First-principles data

## quartz (O2Si) (P3121, #152), V(Si)^× defect, calculated in a cell of 27 atoms
PBEsol results
total spin magnetic moment of the cell: 4 μB

## Cu2GeS3 (Imm2), Sn substituting for S (next to 2 Cu and 2 Ge), 1 in 15
LDA results
remark: doubtful: the average over energy may be far from the value at the Fermi level itself, and can even change the other way
DOS within ~0.4 eV of EF: 0.194 states/eV per atom

## hexagonal Ca5Mg(11-20) slab (P-6m2, #187), 5.7 Å slab
AM05 results
remark: doubtful: it includes the strain energy of another functional's geometry
surface formation energy: 0.71 J/m²

## ZrW2MoSe3S5 (Pm)
PBEsol+DMFT results
computed band gap: 0.00 eV

## orthorhombic InNb12Pd3 (Pmmm, #47), V(Nb)^× defect (site 1 of 5), calculated in a cell of 32 atoms
r2SCAN-L results
DOS within ~0.4 eV of EF: 1.060 states/eV per atom

## monoclinic InSbSe (Pm, #6)
PET-OMAD-S+D3(BJ) (machine-learned potential) results
modulus of rigidity (Hill average): 12.03 GPa
Young's modulus (Voigt–Reuss–Hill average): 31.09 GPa
polycrystalline Poisson's ratio ν (Hill average): 0.293

## tetragonal AlCoPt2 (P4/mmm, #123), V(Co)^× defect, 32 atoms per supercell, pure elements as reference
PET-OMat-S (machine-learned potential) results
defect formation energy: 0.32 eV

## hexagonal CNiTi (P-62m, #189), B(C) defect (next to 3 Ni and 6 Ti), 1-in-9 replacement
PBEsol results
substitution energy: -0.32 eV

## tetragonal Ga2HfNb2(100) slab (P4/mbm, #127), 14.0 Å slab
vdW-DF-C09 results
remark: doubtful: it includes the strain energy of another functional's geometry
surface formation energy: 2.88 J/m²

## monoclinic ordered Sn0.1875Si0.8125 (Cm, #8), V(Si)^× defect (site 6 of 13), calculated in a cell of 48 atoms
HSE06 results
computed E_gap (HOMO-LUMO): 0.000 eV

## tetragonal NS15Sc8Sn4 (I4/mmm, #139)
LDA results
remark: doubtful: the average over energy may be far from the value at the Fermi level itself, and can even change the other way
DOS within ~0.4 eV of EF: 0.292 states/eV per atom

## orthorhombic AlInO3(100) slab (Pnma, #62), 5.2 Å slab
HISS+SOC results
conduction band minimum below the vacuum level: 3.98 eV